Computed values

[r2SCAN+rVV10] SnLi₂TeO₆ (R3, No. 146), (112̄0)-oriented surface (remark: about 1.0 eV less on a face of like energy): IE (semilocal DFT) = 8.56 eV, electron affinity at the semilocal level = 5.78 eV
[QSGW with the vertex] tetragonal SiS2 (I-42d): QP energy gap at the vertex-corrected QSGW level = 4.78 eV, Eg^dir (QSGW + vertex) = 4.88 eV
[r2SCAN+rVV10] BeLiSb (P6₃mc, No. 186), (0001)-oriented surface: specific surface energy = 0.65 J m-2
[r2SCAN meta-GGA] Cr3MnFe4Al8Si8H (P1), no spin: average volume per atom = 11.7 Å3/atom
[r2SCAN+rVV10] MgSrSbF (R3̄m, No. 166): B0 = 46 GPa
[r2SCAN meta-GGA] Pt4Cu2ZnAl (P4/mmm), (112) surface: workfunction = 5.04 eV
[r2SCAN meta-GGA] KIr2HgPb5 (I4/mcm): magnetization M = 0.00 Bohr magnetons per atom
[r2SCAN meta-GGA] PrFeB4 (I4/mmm): B0 = 176 GPa
[HSEsol] SnAl₄Zn₇Ag₄Te₁₆ (P4̄, No. 81): calculated band gap Eg = 0.55 eV
[r2SCAN meta-GGA] NiLa₂N (Cmcm, No. 63), (010)-oriented surface: adsorption energy of intact CH₄ (r²SCAN) = -0.10 eV
[r2SCAN meta-GGA] Pt₅SrGe₂ (Immm, No. 71), (121)-oriented surface: workfunction = 4.38 eV
[r2SCAN+rVV10] ScHgIO₆ (P3̄1c, No. 163): B0 = 117 GPa
[a search for surface states (r2SCAN)] ZrMo₂O₈ (zirconium(IV) molybdate) (Pmn2₁, No. 31) (remark: may differ on a face or cut of like energy; a learned potential puts a cut that couldn't be used 0.09 J/m² lower): calculated Eg(surface, semilocal) = 2.73 eV
[r2SCAN meta-GGA] K7La5H2O10 (R-3m): average volume per atom = 19.0 Å3/atom
[r2SCAN meta-GGA] Ta4Au2C3 (P-3m1): B0 = 246 GPa
[HSE06 hybrid DFT] SrNa₂TeI₂ (Ibam, No. 72): calculated smallest direct gap = 3.62 eV